DFT results

Pu2C3-type Y₂C₃ (r2SCAN structure) was studied in r²SCAN + Boltzmann transport with a constant mean free path (remark: not checked against measurements), where its three-axis average of the transverse orbital MR at a field-mean free path product of 100 T nm equals 3.4 %, its three-axis average of the transverse orbital MR at a field-mean free path product of 1000 T nm equals 110 %, its orbital LMR at B × MFP = 100 T nm (mean of three axes) equals 0.91 % and its orbital LMR at B × MFP = 1000 T nm (mean of three axes) equals 10 %.
Zr₂PbC MAX phase (r2SCAN structure) was studied in LAK + Boltzmann transport with a constant mean free path (remark: not checked against measurements), where its three-axis average of the transverse orbital MR at a field-mean free path product of 100 T nm equals 1.4 %, its three-axis average of the transverse orbital MR at a field-mean free path product of 1000 T nm equals 37 %, its orbital LMR at B × MFP = 100 T nm (mean of three axes) equals 0.73 % and its orbital LMR at B × MFP = 1000 T nm (mean of three axes) equals 12 %.
cubic MgIn₃ (space group Pm3̄m) (r2SCAN structure) was studied in PBEsol + Boltzmann transport with a constant mean free path (remark: not checked against measurements), where its three-axis average of the transverse orbital MR at a field-mean free path product of 100 T nm equals 1.9 %, its three-axis average of the transverse orbital MR at a field-mean free path product of 1000 T nm equals 43 %, its orbital LMR at B × MFP = 100 T nm (mean of three axes) equals 0.82 % and its orbital LMR at B × MFP = 1000 T nm (mean of three axes) equals 14 %.
Within PBEsol + Boltzmann transport with a constant mean free path, SrPd2P2 (space group I4/mmm) (r2SCAN structure) (remark: not checked against measurements) is found to have a three-axis average of the transverse orbital MR at a field-mean free path product of 100 T nm of 0.31 %, a three-axis average of the transverse orbital MR at a field-mean free path product of 1000 T nm of 15 %, an orbital LMR at B × MFP = 100 T nm (mean of three axes) of 0.20 % and an orbital LMR at B × MFP = 1000 T nm (mean of three axes) of 11 %.
Within r²SCAN + SOC + Boltzmann transport with a constant mean free path, orthorhombic YNiIn₂ (space group Cmcm) (r2SCAN structure, axes a < c < b) (remark: not checked against measurements) is found to have a three-axis average of the transverse orbital MR at a field-mean free path product of 100 T nm of 1.7 %, a three-axis average of the transverse orbital MR at a field-mean free path product of 1000 T nm of 35 %, an orbital LMR at B × MFP = 100 T nm (mean of three axes) of 0.37 % and an orbital LMR at B × MFP = 1000 T nm (mean of three axes) of 8.1 %.
Within r²SCAN + Boltzmann transport with a constant mean free path, monoclinic ZrTiTe₄ (space group P2/m) (r2SCAN structure, axes b < c < a) (remark: not checked against measurements; without dispersion, so weakly bound layers or chains may lie too far apart) is found to have a three-axis average of the transverse orbital MR at a field-mean free path product of 100 T nm of 3.8 %, a three-axis average of the transverse orbital MR at a field-mean free path product of 1000 T nm of 94 %, an orbital LMR at B × MFP = 100 T nm (mean of three axes) of 1.8 % and an orbital LMR at B × MFP = 1000 T nm (mean of three axes) of 21 %.
LaGeI (space group P-3m1) (r2SCAN structure) was studied in PBEsol + Boltzmann transport with a constant mean free path (remark: not checked against measurements; without dispersion, so weakly bound layers or chains may lie too far apart), where its three-axis average of the transverse orbital MR at a field-mean free path product of 100 T nm equals 2.0 %, its three-axis average of the transverse orbital MR at a field-mean free path product of 1000 T nm equals 82 %, its orbital LMR at B × MFP = 100 T nm (mean of three axes) equals 1.2 % and its orbital LMR at B × MFP = 1000 T nm (mean of three axes) equals 8.5 %.
C15 Al₂Ca (r2SCAN structure) was studied in PBEsol + Boltzmann transport with a constant mean free path (remark: not checked against measurements), where its three-axis average of the transverse orbital MR at a field-mean free path product of 100 T nm equals 1.6 %, its three-axis average of the transverse orbital MR at a field-mean free path product of 1000 T nm equals 46 %, its orbital LMR at B × MFP = 100 T nm (mean of three axes) equals 0.74 % and its orbital LMR at B × MFP = 1000 T nm (mean of three axes) equals 14 %.
Within HSE06 + Boltzmann transport with a constant mean free path, orthorhombic Lu₃Ir₃Ga₈ (space group Immm) (r2SCAN structure, axes a < b < c) (remark: not checked against measurements) is found to have a three-axis average of the transverse orbital MR at a field-mean free path product of 100 T nm of 3.4 %, a three-axis average of the transverse orbital MR at a field-mean free path product of 1000 T nm of 91 %, an orbital LMR at B × MFP = 100 T nm (mean of three axes) of 1.6 % and an orbital LMR at B × MFP = 1000 T nm (mean of three axes) of 28 %.
Within LAK + Boltzmann transport with a constant mean free path, Al4Ca (space group I4/mmm) (r2SCAN structure) (remark: not checked against measurements) is found to have a three-axis average of the transverse orbital MR at a field-mean free path product of 100 T nm of 4.0 %, a three-axis average of the transverse orbital MR at a field-mean free path product of 1000 T nm of 86 %, an orbital LMR at B × MFP = 100 T nm (mean of three axes) of 2.2 % and an orbital LMR at B × MFP = 1000 T nm (mean of three axes) of 29 %.
cubic Li₂PdSb (space group F4̄3m) (r2SCAN structure) was studied in r²SCAN + Boltzmann transport with a constant mean free path (remark: not checked against measurements), where its three-axis average of the transverse orbital MR at a field-mean free path product of 100 T nm equals 0.53 %, its three-axis average of the transverse orbital MR at a field-mean free path product of 1000 T nm equals 18 %, its orbital LMR at B × MFP = 100 T nm (mean of three axes) equals 0.47 % and its orbital LMR at B × MFP = 1000 T nm (mean of three axes) equals 16 %.
Within HSE06 + Boltzmann transport with a constant mean free path, orthorhombic LuCu₂ (space group Imma) (r2SCAN structure, axes a < b < c) (remark: not checked against measurements) is found to have a three-axis average of the transverse orbital MR at a field-mean free path product of 100 T nm of 3.0 %, a three-axis average of the transverse orbital MR at a field-mean free path product of 1000 T nm of 64 %, an orbital LMR at B × MFP = 100 T nm (mean of three axes) of 1.5 % and an orbital LMR at B × MFP = 1000 T nm (mean of three axes) of 23 %.
Within HSE06 + Boltzmann transport with a constant mean free path, β-Ni₃Sb (space group Fm3̄m) (r2SCAN structure) (remark: not checked against measurements; the lattice has imaginary phonons at 295 K in one or more functionals) is found to have a three-axis average of the transverse orbital MR at a field-mean free path product of 100 T nm of 0.47 %, a three-axis average of the transverse orbital MR at a field-mean free path product of 1000 T nm of 12 %, an orbital LMR at B × MFP = 100 T nm (mean of three axes) of 0.38 % and an orbital LMR at B × MFP = 1000 T nm (mean of three axes) of 8.8 %.
Ti2InN (space group P63/mmc) (r2SCAN structure) was studied in PBEsol + Boltzmann transport with a constant mean free path (remark: not checked against measurements), where its three-axis average of the transverse orbital MR at a field-mean free path product of 100 T nm equals 1.8 %, its three-axis average of the transverse orbital MR at a field-mean free path product of 1000 T nm equals 47 %, its orbital LMR at B × MFP = 100 T nm (mean of three axes) equals 0.53 % and its orbital LMR at B × MFP = 1000 T nm (mean of three axes) equals 9.3 %.
Within HSE06 + Boltzmann transport with a constant mean free path, filled skutterudite LaOs₄As₁₂ (r2SCAN structure) (remark: not checked against measurements) is found to have a three-axis average of the transverse orbital MR at a field-mean free path product of 100 T nm of 1.6 %, a three-axis average of the transverse orbital MR at a field-mean free path product of 1000 T nm of 33 %, an orbital LMR at B × MFP = 100 T nm (mean of three axes) of 0.70 % and an orbital LMR at B × MFP = 1000 T nm (mean of three axes) of 12 %.
orthorhombic TiNiGe (space group Pnma) (r2SCAN structure, axes b < a < c) was studied in HSE06 + Boltzmann transport with a constant mean free path (remark: not checked against measurements; its Fermi surface is small, so slight doping could change this greatly), where its three-axis average of the transverse orbital MR at a field-mean free path product of 100 T nm equals 4.6 %, its three-axis average of the transverse orbital MR at a field-mean free path product of 1000 T nm equals 170 %, its orbital LMR at B × MFP = 100 T nm (mean of three axes) equals 0.88 % and its orbital LMR at B × MFP = 1000 T nm (mean of three axes) equals 15 %.